Computed values

With transition-state theory on optB88-vdW//r2SCAN+rVV10, we obtain for the reaction O-H* + Ru(tmm)(CO)3 → O-Ru(CO)3(tmm·H)* (Ru(tmm)(CO)3 = tricarbonyl(trimethylenemethane)ruthenium) at a full inhibitor layer of acetylacetone (enol) (bound by Hacac + OH* → C5H7O2* + H2O; 3.0 per nm²) on hydroxylated m-ZrO₂(1̄11) slab carrying 4.5 bridging OH per nm² (at a gas pressure of 10 Pa, in a 1.33 nm² simulation cell) (remark: not checked against measurements; from a constrained structure, not a true saddle; with estimated vibrations) an Arrhenius E_a of the reaction from the adsorbed state at 250 °C of 3.42 eV, a log k (base 10, k in s⁻¹) for the surface reaction from the adsorbed state at 250 °C of -19.7 and a lg of the reactive collision probability at the surface at 250 °C of -32.4.
Calculations on the reaction MoO2Cl2 → MoO2Cl2* (between the inhibitors) at a full inhibitor layer of ethanethiol (bound by EtSH → C2H5S* + ½ H2; 5.9 per nm²) on clean Mo(110) surface (at a gas pressure of 10 Pa, in a 1.54 nm² simulation cell) with transition-state theory on r2SCAN+rVV10 (remark: not checked against measurements; from a constrained structure, not a true saddle; the adsorbed precursor is ionized, so this holds only at about one per cell; the inhibitors move aside, over an unknown barrier; the top may be a constrained point on the way into the layer; with estimated vibrations) yield an Arrhenius E_a of the reaction from the adsorbed state at 400 °C of 0.83 eV, a log10(ν / s⁻¹) of the reaction out of the adsorbed state at 400 °C of 12.2 and a log k (base 10, k in s⁻¹) for the surface reaction from the adsorbed state at 400 °C of 5.9.